{"compound": "beryllium", "space_group": "P6₃/mmc", "system": "in shear on (0001) along [2-1-10], other stresses relaxed", "method": "PBEsol", "remark": "the same calculation in r2SCAN missed its lab check", "ideal shear strength τ_max (first peak of true stress vs. strain) [GPa]": 19.6}
{"compound": "AlAs", "space_group": "F-43m", "system": "in shear on (111) along [-1-12], other stresses relaxed", "method": "PBEsol", "remark": "the same calculation in r2SCAN missed its lab check; in r2SCAN an instability sets in before the peak", "ideal shear strength τ_max (first peak of true stress vs. strain) [GPa]": 9.83}
{"compound": "gallium arsenide", "space_group": "F-43m", "system": "ordered alloy with germanium at a site fraction x = 1/8 on the gallium sublattice, neutral Ga7GeAs8 cell of symmetry F-43m, in shear on (111) along [11-2], other stresses relaxed", "method": "PBEsol", "remark": "not checked against measurements; another distortion may set in much earlier; earlier instabilities weren't tested", "ideal shear strength τ_max (first peak of true stress vs. strain) [GPa]": 4.10, "γ_eng at τ_peak [%]": 33.4, "Δτ_ideal/τ_ideal(pure host) [%]": -18.7}
{"compound": "SrF2", "space_group": "Fm-3m", "system": "fluorite-type structure, in shear on (111) along [11-2], other stresses relaxed", "method": "r2SCAN", "remark": "this method missed its lab check; in r2SCAN an instability sets in before the peak", "ideal shear strength τ_max (first peak of true stress vs. strain) [GPa]": 10.7, "theoretical shear strength normalised by the shear modulus": 0.288}
{"compound": "calcium oxide", "space_group": "Fm-3m", "system": "in shear on (111) along [11-2], other stresses relaxed", "method": "PBEsol", "remark": "the same calculation in r2SCAN missed its lab check; in r2SCAN an instability sets in before the peak", "ideal shear strength τ_max (first peak of true stress vs. strain) [GPa]": 21.6}
{"compound": "zinc selenide", "space_group": "F-43m", "system": "in shear on (111) along [1-10], other stresses relaxed", "method": "HSE06 on r2SCAN geometries", "remark": "the same calculation in r2SCAN missed its lab check", "theoretical strength in shear τth (estimated at the strain of the r²SCAN stress peak) [GPa]": 5.16}
{"compound": "platinum cobalt oxide", "space_group": "R-3m", "system": "delafossite structure, in shear on (0001) along [0-110], other stresses relaxed", "method": "PBEsol", "remark": "the same calculation in r2SCAN missed its lab check", "ideal shear strength τ_max (first peak of true stress vs. strain) [GPa]": 32.0}
{"compound": "molybdenum phosphide", "space_group": "P-6m2", "system": "WC-type structure, in shear on (0001) along [2-1-10], other stresses relaxed", "method": "RPBE", "remark": "the same calculation in r2SCAN missed its lab check; in r2SCAN an instability sets in before the peak", "ideal shear strength τ_max (first peak of true stress vs. strain) [GPa]": 25.2}
{"compound": "zirconium", "space_group": "P6₃/mmc", "system": "in shear on (10-10) along [-12-10], other stresses relaxed", "method": "PBEsol", "remark": "the same calculation in r2SCAN missed its lab check", "ideal shear strength τ_max (first peak of true stress vs. strain) [GPa]": 1.92}
{"compound": "cobalt", "space_group": "P6₃/mmc", "system": "in shear on (11-22) along [-1-123], other stresses relaxed", "method": "r2SCAN", "remark": "the same calculation in PBEsol missed its lab check; the functionals may not fail in the same way; this functional wrongly puts hcp cobalt above fcc, which may make its peak early", "ideal shear strength τ_max (first peak of true stress vs. strain) [GPa]": 7.10}
{"compound": "cobalt aluminide", "space_group": "Pm-3m", "system": "in shear on (001) along [100], other stresses relaxed", "method": "r2SCAN", "remark": "this method missed its lab check; run without spin, though a magnetic state lies lower at the highest stress", "ideal shear strength τ_max (first peak of true stress vs. strain) [GPa]": 30.8, "theoretical shear strength normalised by the shear modulus": 0.187}
{"compound": "ruthenium monosilicide", "space_group": "Pm-3m", "system": "in shear on (112) along [11-1], other stresses relaxed", "method": "RPBE", "remark": "the same calculation in r2SCAN missed its lab check; in r2SCAN an instability sets in before the peak", "ideal shear strength τ_max (first peak of true stress vs. strain) [GPa]": 16.6}
{"compound": "germanium", "space_group": "Fd-3m", "system": "ordered alloy with sulfur at a site fraction x = 1/16 on the germanium sublattice, neutral Ge15S cell of symmetry F-43m, in shear on (111) along [11-2], other stresses relaxed", "method": "PBEsol", "remark": "not checked against measurements; earlier instabilities weren't tested; the crystal gives way abruptly", "ideal shear strength τ_max (first peak of true stress vs. strain) [GPa]": 3.22, "γ_eng at τ_peak [%]": 28}
{"compound": "tin disulfide", "space_group": "P-3m1", "system": "1T polytype, in shear on (0001) along [1-100], other stresses relaxed", "method": "r2SCAN+rVV10", "remark": "this method missed its lab check; the indices depend on the axes' setting, which may be turned 180° about c from the usual one", "ideal shear strength τ_max (first peak of true stress vs. strain) [GPa]": 0.38, "theoretical shear strength normalised by the shear modulus": 0.039}
{"compound": "aluminum nitride", "space_group": "F-43m", "system": "in shear on (111) along [1-10], other stresses relaxed", "method": "r2SCAN", "remark": "this method missed its lab check", "ideal shear strength τ_max (first peak of true stress vs. strain) [GPa]": 15.0, "theoretical shear strength normalised by the shear modulus": 0.161}
{"compound": "pentatitanium trisilicide", "space_group": "P6₃/mcm", "system": "Mn5Si3-type structure, in shear on (01-10) along [2-1-10], other stresses relaxed", "method": "PBEsol", "remark": "the same calculation in r2SCAN missed its lab check", "ideal shear strength τ_max (first peak of true stress vs. strain) [GPa]": 21.6}
{"compound": "zinc telluride", "space_group": "F-43m", "system": "in shear on (111) along [1-10], other stresses relaxed", "method": "HSE06 on r2SCAN geometries", "remark": "the same calculation in r2SCAN missed its lab check; another distortion may set in much earlier", "theoretical strength in shear τth (estimated at the strain of the r²SCAN stress peak) [GPa]": 4.23}
{"compound": "cadmium selenide", "space_group": "F-43m", "system": "in shear on (111) along [11-2], other stresses relaxed", "method": "PBEsol", "remark": "the same calculation in r2SCAN missed its lab check; another distortion may set in much earlier", "ideal shear strength τ_max (first peak of true stress vs. strain) [GPa]": 1.96}
{"compound": "tantalum trialuminide", "space_group": "I4/mmm", "system": "D022 structure, in shear on (110) along [1-11], other stresses relaxed", "method": "RPBE", "remark": "the same calculation in r2SCAN missed its lab check; in r2SCAN an instability sets in before the peak", "ideal shear strength τ_max (first peak of true stress vs. strain) [GPa]": 12.6}